{"formula": "oxygen vacancy (V_O) close to the interface between amorphous SiO2 and amorphous InGaZnO4 (model 2)", "case": "d_int = 3.2 Å (in a-InGaZnO4, from interface #1)", "xc": "HSE06 hybrid DFT", "remark": "one site in one model; one charge is only metastable; the defect moves or rebonds away from this site; a lower state of another sort isn't counted; an unsure charge correction; a lower structure may be missing; this method missed its lab check", "Fermi level above the amorphous InGaZnO4 VBM at which charge states +2 and +1 have equal formation energy [eV]": 3.69}